Calculated properties

| compound | system | theory | remark | energy with respect to the AbbA BaC stacking configuration [meV per unit cell] |
|---|---|---|---|---|
| antiparallel-stacked heterobilayer of PtS$_{2}$ atop GaS with the stacking sequence AbbA CbA | anion positions in capital letters, lowest plane first, strained to remove the lattice mismatch | HSE06-D3(BJ) on r²SCAN+rVV10 geometries | not checked against measurements; sensitive to the layer spacing, which this method didn't relax | -13.09 |